Calculated properties

At the LDA level, L12 PtPd3 (Pm-3m) (-2% (001) biaxial strain) shows a minimum optical phonon frequency ω_min at the Γ point (imaginary modes negative) of 141.2 cm⁻¹.
At the HSE06 level, Rb2CaCl2I2 (I4/mmm) shows a volume per atom of 39.3 Å^3/atom.
At the BEEF-vdW level, orthorhombic perovskite lanthanum gallate (strained +1.2% in shear between [100] and [010]) shows a strain energy per atom of 0.536 meV per atom and a shearing stress of 1.153 GPa.
At the SevenNet-0 (machine-learned potential) level, K2NaNbSe4 (I-42m) shows a volume per atom of 31.1 Å^3/atom.
At the r2SCAN level, monoclinic Ti2SO2 (C2) shows a N(E) within ~0.4 eV of EF of 0.460 states/eV per atom and a maximum phonon frequency at Γ (simulation cell) of 564.6 cm⁻¹.
At the HISS level, triclinic manganese chromium selenide (MnCr2Se4) (P-1) (remark: doubtful) shows a directionally averaged hole effective mass (harmonic mean) of 0.544 m_e and a largest local magnetic moment (spin contribution) of 4.610 Bohr magnetons.
At the HSE06 level, CsK3AuCl3 (Pm-3m) (+3% biaxial strain in the (111) plane, other dimensions held) shows a calculated bandgap of 4.41 eV.
At the r2SCAN level, cubic intermetallic MgZrPdGa (F-43m) shows a volumetric mass density of 6.876 g/cm^3, a mean NN distance of 2.839 angstrom, an a-axis length of 6.556 angstrom and a mean Ga-site bond distance (CN = 8) of 2.839 angstrom.